Computed values

O vacancy with 2 N in place of 2 O beside it near the interface of amorphous Al2O3 on amorphous In3GaZn2O8, 0.4 Å into the amorphous In3GaZn2O8 from interface 1 by HSE06 (remark: one site in one model; a lower structure may be missing; involves a charge at which two N have bonded as N2 or its anion; includes a wider rearrangement of the stack; an unsure charge correction; not checked against measurements) → ΔE_pass vs. gas-phase N2 and O2 molecules, negative if exothermic, E_F at the mid-gap of a-In3GaZn2O8 6.12 eV